Calculated properties

[rev-vdW-DF2] CO2 adsorbed on Al/Cu-terminated θ-CuAl2(101): shortest bond from adsorbate O to surface Al = 1.87 Å, shortest bond from adsorbate C to surface Al = 2.08 Å, longest O-C bond length within the adsorbate = 1.31 Å